| Compound | Space group | System | Method | Remark | Result |
|---|---|---|---|---|---|
| Pt2Au | - | film with its surfaces parallel to the (0001) planes, ~14 Å thick ({111} of the parent cubic lattice), outermost Pt replaced by Ir | GGA-PBEsol | - | avg. NN distance rNN 2.784 Å; vertical height h between the lowest and highest atoms 11.56 Å; distance from a substituted site to the nearest host atom in the film 2.809 Å |
| hexagonal TaRuCo | P6_3/mmc | (10-10) facet, 3.6-Å-thick slab | GGA-PBEsol | - | avg. NN distance rNN 2.326 Å; film thickness measured between the outermost atomic centers 2.398 Å; separation of the closest pair of atoms 2.175 Å |
| monoclinic SnMoSe4 | Cm | 2D sheet, 1L | r2SCAN+rVV10 | - | avg. NN distance rNN 2.580 Å; vertical height h between the lowest and highest atoms 3.319 Å; lattice parameter along the a axis 3.447 Å; b lattice parameter 6.530 Å |
| trigonal Hf2Ni3CuAl2 | P3m1 | (11-20) facet, 4.1-Å-thick slab | r²SCAN | - | avg. NN distance rNN 2.443 Å; film thickness measured between the outermost atomic centers 2.280 Å; separation of the closest pair of atoms 2.391 Å |
| Cr2TeO6 | P42/mnm | (001) surface, 9.1 Å film | HSE | - | avg. NN distance rNN 1.791 Å; film thickness measured between the outermost atomic centers 8.924 Å |
| WPd5Cu4 | P4/mmm | (110) surface, 5.9 Å film | r²SCAN | - | avg. NN distance rNN 2.585 Å; film thickness measured between the outermost atomic centers 4.008 Å; separation of the closest pair of atoms 2.536 Å |
| tetragonal Mn2Co | I4_1/amd | (001) facet, 15.6-Å-thick slab | GGA-PBEsol | not the ground state; doubtful | avg. NN distance rNN 2.429 Å; film thickness measured between the outermost atomic centers 14.34 Å; separation of the closest pair of atoms 2.401 Å |
| shcherbinaite (vanadia) | - | (100) facet, 7.1-Å-thick slab | r²SCAN | - | avg. NN distance rNN 1.662 Å; film thickness measured between the outermost atomic centers 5.898 Å; separation of the closest pair of atoms 1.576 Å |
| trigonal IrCu3Al6 | P3m1 | (11-20) facet, 8.3-Å-thick slab | r²SCAN | - | avg. NN distance rNN 2.453 Å; film thickness measured between the outermost atomic centers 6.349 Å; separation of the closest pair of atoms 2.396 Å |
| orthorhombic SrScCuSSe2 | Cmcm | (110) facet, 3.7-Å-thick slab | r²SCAN | - | avg. NN distance rNN 2.411 Å; film thickness measured between the outermost atomic centers 2.744 Å; separation of the closest pair of atoms 2.204 Å |
| monoclinic TiGeO4 | C2/m | (100) facet, 4.7-Å-thick slab | HSE | - | avg. NN distance rNN 1.842 Å; film thickness measured between the outermost atomic centers 3.291 Å; separation of the closest pair of atoms 1.800 Å |
| Hf4C2AsS | P-6m2 | (11-20) surface, 5.0 Å film | r²SCAN | - | avg. NN distance rNN 2.313 Å; film thickness measured between the outermost atomic centers 4.128 Å; separation of the closest pair of atoms 2.172 Å |